DFT results

crystal	space group	system	method	remark	result
MgCdHg3S5	R3m	-	GGA-PBEsol	-	volume 24.6 Å³/atom
coesite (SiO2)	C2/c	Bi substituting for Si (site 2 of 2), 1 in 8	r²SCAN	-	substitution energy 7.82 eV
PtMnSe₂S₂	P2/m, monoclinic	-	LDA (VWN)+U	not the ground state	largest spin moment on one atom 3.743 μB
AlCsTe₂	I4/mcm, tetragonal	(100) facet, film thickness 4.5 Å	GGA-PBEsol	-	surface energy 0.19 J/m2
Cr₃Hf₃AsP₂	P6̄2m, hexagonal	-	vdW-DF	-	density of states within about 0.4 eV of the Fermi level 0.712 states/eV per atom
Bi₃Au₃Ba	P6₃/m, hexagonal	neutral Ba antisite on the Bi site, 28-atom simulation cell, with respect to the elemental phases	r²SCAN	-	defect formation energy -1.97 eV
Na4Zn2TiSnS2Se6	Cm	-	r2SCAN0	-	calculated band gap 2.54 eV
Ni₂Cu₃Ag₄	C2/m, monoclinic	-	EAM (force field)	-	bulk modulus 114 GPa
BiSc₃Te₂	-	thin film exposing the (001) face, thickness ≈ 12 Å, indices referred to the ordered cell, Se substituted for the outermost Te	mBEEF	-	density of states within about 0.2 eV of the Fermi level 0.823 states/eV per atom
MnCa₂Br₆	-	neutral Mn antisite on the Ca site in a sheet, 27-atom host supercell	GGA-PBEsol	-	electron affinity 4.27 eV
CsO₂Cl	Cmcm, orthorhombic	(100) facet, film thickness 12.9 Å	HSE06	-	calculated band gap 4.23 eV
Zn₆HfSc₂	P6/mmm, hexagonal	(101̄0) facet, film thickness 12.9 Å	optB88-vdW	-	density of states within about 0.2 eV of the Fermi level 0.897 states/eV per atom